SrPdIn2 in Cmcm / anisotropic Eliashberg theory in r2SCAN / superconducting transition temperature from anisotropic Eliashberg theory in r2SCAN, including any correction for spin-orbit coupling 0.0 K
Sc2NiGaGe5 in Amm2 / anisotropic Eliashberg theory in r2SCAN / superconducting transition temperature from anisotropic Eliashberg theory in r2SCAN, including any correction for spin-orbit coupling 1.1 K
Al2Ti5N3 in R-3m, no. 166 / anisotropic Eliashberg theory in r2SCAN / superconducting transition temperature from anisotropic Eliashberg theory in r2SCAN, including any correction for spin-orbit coupling 3.4 K
TbCd3 in P63/mmc / anisotropic Eliashberg theory in r2SCAN / superconducting transition temperature from anisotropic Eliashberg theory in r2SCAN, including any correction for spin-orbit coupling 0.2 K